Simulation summary

Task: estimate the RPBE result for the L12 Al3Sc Σ5 (210)[001] symmetric tilt boundary with Cu replacing Sc (with 0.89 solute atoms per square nanometre) (remark: not checked against measurements).
Answer: ΔE_seg, most stable site, referenced to the like site in bulk Al3Sc (negative for binding) -1.01 eV